Calculated properties

reaction 3/2 TiSi2(s) + Si2Cl6(g) → 5 Si(s) + 3/2 TiCl4(g) | rev-vdW-DF2 (remark: this method missed its lab check, putting depositions too far uphill) | ΔE_elec of reaction: -0.51 eV | reaction free energy ΔG(T = 200 °C, pi = 1 bar for each gas): -0.89 eV | reaction free energy ΔG(T = 300 °C, pi = 1 bar for each gas): -0.96 eV | reaction free energy ΔG(T = 400 °C, pi = 1 bar for each gas): -1.03 eV
B-doped wurtzite GaN with B on 8.33% of cation sites, (0001) film, +3% biaxial strain, one Ga₄₄B₄N₄₈ SQS | r2SCAN+rVV10 | average Bader charge of Ga: 1.65 e | average Bader charge of B: 2.17 e | average Bader charge of N: -1.69 e
amorphous multicomponent oxide with In, Ga and Zn cations in a mole ratio of 1:1:2, pristine | LAK on r2SCAN geometries (remark: such values missed their lab check, which had only other elements; a learned potential made the glass) | mean ¹¹⁵In NQCC magnitude (C_Q, average of 6 quenched configurations): 206 MHz | site-averaged absolute QCC (C_Q) of In-115, minimum among 6 quenched structures: 198 MHz | mean ¹¹⁵In NQCC magnitude (C_Q, highest of 6 quenched configurations): 222 MHz | scatter (1σ) of the mean size of the quadrupole coupling C_Q of ¹¹⁵In (over 6 quenched samples): 11 MHz
4H-silicon carbide, H interstitial, N↑ − N↓ equivalent to 0 μB at q = +1 and 1 μB at q = 0 | HISS (remark: one charge is never the lowest (negative U)) | mass-weighted structural difference ΔQ = (Σ mi ΔR_i²)^½ between charge states +1 and 0: 1.68 amu^½ Å | max. atomic displacement, +1/0: 1.18 Å
KBi2 (Fd-3m), r2SCAN structure | LAK + Boltzmann transport with a constant mean free path (remark: the same calculation in r2SCAN missed its lab check; without dispersion, so weakly bound layers or chains may lie too far apart) | low-field ordinary Hall constant at 295 K (positive if hole-like): -0.598 ×10⁻¹⁰ m³/C
P21/c ZrO₂ with 9.38% of the cations replaced by Ba, charge-balanced by O vacancies at 4.69% site concentration, relaxed lattice parameters and positions (zero stress), one Zr₂₉Ba₃O₆₁ SQS, no configurational averaging | DFT-PBEsol (remark: not checked against measurements) | calculated E_gap (counting any defect levels): 3.52 eV
fragmentation of adsorbed Ru(PF₃) into one Ru adatom and adsorbed PF₃ on Ru(0001) already carrying 5.9 P adatoms per square nanometer, slab cell with a surface area of 1.02 nm² | rev-vdW-DF2 (remark: this method missed its lab check on clean surfaces' barriers; the surface itself rearranges; the barrier may be too low, as DFT didn't follow the whole path) | activation energy from the adsorbed reactant: 1.43 eV
anatase TiO2 with 2 Bi for Ti and 1 O vacancy in 16 formula units, lowest arrangement found, stress-free, space group P-1, the ideal anatase cell's axes a ≤ b | r2SCAN+rVV10 (remark: this method missed its lab check; the anatase cell is partly reconstructed) | soft-mode frequency ωs in the a direction: 254 cm⁻¹ | soft-mode frequency along the b axis: 226 cm⁻¹ | frequency of the c-polarised soft phonon: 291 cm⁻¹ | relative contribution of the soft mode to the lattice dielectric constant along a: 0.14 | relative weight of the soft mode in the phonon part of the permittivity (E ∥ b): 0.18 | relative contribution of the soft mode to the lattice dielectric constant along c: 0.12
F in place of one Al atom 2.7 Å below the Al-terminated γ-TiAl(110) surface, indices of the four-atom cell, F relaxes off the site | BEEF-vdW on rescaled rev-vdW-DF2 geometries (remark: the same calculation in rev-vdW-DF2 missed its lab check on pure metals) | F_Al defect formation energy with chemical potentials fixed by gas-phase HF minus ½ H₂ for F and the elemental solid for Al: 1.74 eV | segregation energy ΔE_seg referenced to a like site 5.5 Å beneath the surface (negative values favour this site): -0.09 eV
*MoF₂ → *MoF + *F on Mo(110) predosed with oxygen to 6.2 atoms nm⁻², slab cell with a surface area of 1.12 nm² | r2SCAN+rVV10//rev-vdW-DF2 (remark: the same calculation in rev-vdW-DF2 missed its lab check on clean surfaces' barriers; the layer rearranges into a higher form than its reference, and a lower one may exist) | activation energy from the adsorbed reactant: 0.53 eV | reverse barrier referenced to the products adsorbed separately: 0.55 eV | transition-state energy relative to that on the clean surface, both referenced to the gas phase: 0.61 eV
the gas-phase dissociative ionization e⁻ + Ti(NMe2)(OH) → Ti(NMe2)⁺ + OH + 2 e⁻ | r2SCAN-D4//ωB97X-D3(BJ) (remark: not checked against measurements) | thermodynamic energy threshold E_thr at 0 K: 11.06 eV
gas-phase dissociative ionization e⁻ + ZnH(NHtBu) → ZnH⁺ + NHtBu + 2 e⁻ | r2SCAN-D4//ωB97X-D3(BJ) (remark: not checked against measurements) | thermodynamic energy threshold E_thr at 0 K: 11.28 eV